full-Heusler Co<sub>2</sub>ZrSn(111) slab, a half layer of Co termination above Zr and, on the other side, a half layer of Co termination above Sn | DFT-r2SCAN | mean surface excess energy per unit area: 2.21 J/m2 | average tensile surface stress (τ<sub>11</sub> + τ<sub>22</sub>)/2: 1.3 N/m
W<sub>7</sub>Mo [Im-3m, cubic], dilute Zn solute | DFT-r2SCAN (remark: it replaces W; with a chemical potential of 0.0 eV for the replaced atom) | dissolution energy from the elemental solute: 0.98 eV
Cu<sub>2</sub>MgSnSe<sub>4</sub> [I-4, tetragonal], Al<sub>Mg</sub>, at the defect's most favorable μ limit | r2SCAN with HSE06 band edges | formation energy for E<sub>F</sub> in the middle of the band gap: 0.11 eV
AlN(10-10) slab, AlN termination above AlN, from the bulk band edges | DFT-r2SCAN | electron affinity: 1.3 eV; vs experiment: AlN (wurtzite, P63mc): electron affinity = 1.9 eV (298 K)
Hg<sub>5</sub>Se<sub>4</sub>S(01-12) slab [R3m, rhombohedral], Se termination above Hg, Se, Hg and S | r2SCAN+rVV10 | work function φ: 5.7 eV
Zn<sub>2</sub>Fe<sub>3</sub>VO<sub>8</sub>(100) slab [C2/m, monoclinic], Zn termination above Fe<sub>2</sub>O<sub>4</sub> and, on the other side, FeVO<sub>4</sub> termination above Zn | r2SCAN+U | mean surface excess energy per unit area: 1.27 J/m2 | average tensile surface stress (τ<sub>11</sub> + τ<sub>22</sub>)/2: 0.3 N/m
YGaS<sub>3</sub> [Ama2, orthorhombic], S<sub>Ga</sub> | r2SCAN+rVV10 with HSE06 band edges (remark: further charges may be stable) | charge-state transition level (3+/+) referenced to the VBM: 0.63 eV | charge-state transition level (3+/+) under the CBM: 2.21 eV | charge-state transition level (+/0) referenced to the VBM: 0.74 eV | charge-state transition level (+/0) under the CBM: 2.10 eV | charge-state transition level (0/−) referenced to the VBM: 1.08 eV | charge-state transition level (0/−) under the CBM: 1.76 eV
K<sub>5</sub>AuP<sub>2</sub>(10-10) slab [P6<sub>3</sub>/mmc, hexagonal], a half layer of K termination above K<sub>3</sub>AuP<sub>2</sub> | r2SCAN+rVV10 | bulk CBM minus lowest unoccupied surface-state energy: 0.21 eV | average surface stress (f<sub>xx</sub> + f<sub>yy</sub>)/2 (positive in tension): 0.7 N/m